Computed values

Compound & Space group & Functional & Result \\
\hline
Rb2RuClBr5 & I4mm & PBEsol & mass per unit volume 4.382 g/cm^3; ⟨d$_{NN}$⟩ 2.694 Å; lattice constant a 7.237 Å; unit-cell edge length c 10.23 Å; average distance from the Rb site to its 12 nearest neighbors 3.620 Å \\
AsSeBr & P2$_{1}$/m, #11 & r2SCAN & harmonic mean of the directional hole effective masses 1.147 mₑ \\